Computed values

According to r2SCAN meta-GGA, the (11-20) Ge₅Si₄C surface in R3m (3.8 Å slab) has a surface energy of 0.76 J/m². According to DFT-LDA, neutral Mo on the Se site (site 4 of 4) in Mo₄SSe₄Te₃ in Cm (24 atoms per supercell, pure elements as reference) (remark: doubtful: it includes the strain energy of another functional's geometry) has a defect formation energy of 5.49 eV. At the r2SCAN meta-GGA level, Y substituting for Sr in Sr2InSbO6 in P21/c (25% Y) shows a cell parameter a of 5.683 Å, a b-axis length of 5.862 Å, a lattice parameter c of 9.923 Å, an average of the 8 shortest interatomic distances from the doping site of 2.485 Å and a volume change per atom of 1.237 %. According to HSE06 hybrid DFT, a Fe-for-Co substitution in intermetallic CoPd₂Al₃ in P4/mmm (1 in every 4 substituted) (remark: doubtful: the cell isn't fully relaxed) has a substitution energy E_sub of 1.13 eV. According to r2SCAN meta-GGA, a neutral Ru monovacancy (8-fold site) in intermetallic Ru₃CoAl₄ in P4/mmm (32 atoms per supercell, pure elements as reference) has a defect formation energy of 1.45 eV. At the r2SCAN meta-GGA level, a Cu-for-Cr substitution in InCrBF₆ in P1 (1 in every 4 substituted) shows a substitution energy E_sub of 2.12 eV. At the r2SCAN meta-GGA level, Mn2GeI6 in P-31m (remark: not the ground state; doubtful: it includes the strain energy of another functional's geometry) shows an E_form of -0.82 eV per atom. At the DFT-LDA level, a neutral N monovacancy in CdHgC₄N₄S₄ in P1 (28 atoms per supercell, pure elements as reference) (remark: doubtful: it includes the strain energy of another functional's geometry) shows a defect formation energy of 3.18 eV.